Calculated properties

## Zr₂VB₂ (P4/mbm)
DFT-r2SCAN results
magnetic moment: 0.00 μB per atom

## Sr₄PbTe₅ (I4/m), light: 638, lifetime: 1, gap: HSE06, bands: semilocal, shift: -0.12
HSE06, with r2SCAN's spin-orbit correction and a shift set by hand results
remark: with an input set by hand
calculated absorber band gap in the cell: 1.67 eV

## Mn₂Si₄O₁₁ (P-1)
r2SCAN+U+rVV10 results
heat of formation: -2.66 eV per atom

## Nb₄P₃N (P-31m)
r2SCAN+rVV10 results
heat of formation: -1.09 eV per atom

## Ba2Ti2Te5 (Pm)
DFT-r2SCAN results
calculated density: 5.39 g cm⁻³
energy relative to the most stable decomposition products: 81 meV per atom
E_coh: 4.09 eV per atom
DOS(EF): 0.26 per eV per atom

## Ca₅GeP₂ (I4/mcm)
DFT-r2SCAN results
calculated density: 2.66 g cm⁻³
E_coh: 3.68 eV per atom
DOS(EF): 0.062 per eV per atom

## Cu₂VO₅ (C2/c)
DFT-r2SCAN results
magnetic moment: 0.00 μB per atom

## LiBr (F-43m), type: rock salt
the RPA on a second structure type (on r2SCAN's orbitals) results
RPA relative energy of the rock-salt structure: -3 meV per atom
unsigned energy difference vs. the rock salt polymorph (RPA): 3 meV per atom

## HfZn₃ (I4/mmm)
DFT-r2SCAN results
compression modulus: 113 GPa

## NiScRhO5 (I4/mmm)
r2SCAN+U results
calculated density: 4.64 g cm⁻³
energy relative to the most stable decomposition products: 361 meV per atom
DOS(EF): 0.10 per eV per atom

## NbFeB (P-62m), double counting: fixed, bands: r2scan, kelvin: 600
r2SCAN+DMFT at 600 K with a fixed double counting, paramagnetic results
charge gap of the paramagnetic DMFT solution: 0.0 eV
maximum single-axis long-lived local moment of the paramagnetic phase from DMFT: 0.43 μB
maximum instantaneous local moment along a single axis (DMFT): 1.75 μB

## TiMo4Fe3 (R-3m)
DFT-PBEsol results
heat of formation: 0.05 eV per atom